Q: What does rev-vdW-DF2 give for CH3C(CH2)NCCH3(a) → CH3C(CH)NCCH3(a) + H(a) on the Si-terminated (111) face of CoSi2 (remark: this method missed its lab check)?
A: The activation barrier relative to the adsorbed reactant is 0.36 eV.